{"formula": "Cu2Co3", "sg": "R-3m", "xc": "DFT-PBEsol", "bulk modulus [GPa]": 205}
{"formula": "Pd2SrAs4", "sg": "I4/mmm", "xc": "DFT-r2SCAN", "bulk modulus [GPa]": 77}
{"formula": "Ir9NbHf2", "sg": "P-3m1", "xc": "SevenNet-0 (machine-learned potential)", "bulk modulus [GPa]": 287}
{"formula": "WCo2Ge2", "sg": "Fmmm", "xc": "DFT-r2SCAN", "bulk modulus [GPa]": 213}
{"formula": "ordered K0.5Rb0.5UO3", "sg": "Fm-3m", "xc": "DFT-r2SCAN", "bulk modulus [GPa]": 145}
{"formula": "AlCoRu", "sg": "Cmcm", "xc": "PET-OMat-S (machine-learned potential)", "bulk modulus [GPa]": 182}
{"formula": "Ru4Ti3Ta", "sg": "Im-3m", "xc": "SevenNet-0 (machine-learned potential)", "bulk modulus [GPa]": 225}
{"formula": "Gd2Ge2O7 (gadolinium digermanate)", "sg": "C2/m", "xc": "DFT-PBEsol", "bulk modulus [GPa]": 121}
{"formula": "Ga6Te3SeS2", "sg": "Cm", "xc": "PET-OMat-S+D3(BJ) (machine-learned potential)", "bulk modulus [GPa]": 23}
{"formula": "Mn5WTa4", "sg": "P4/mmm", "xc": "DFT-PBEsol", "bulk modulus [GPa]": 269}
{"formula": "Zn3Au2Rh", "sg": "P4/mmm", "xc": "DFT-r2SCAN", "bulk modulus [GPa]": 148}
{"formula": "CuAuZr", "sg": "I4mm", "xc": "DFT-PBEsol", "bulk modulus [GPa]": 155}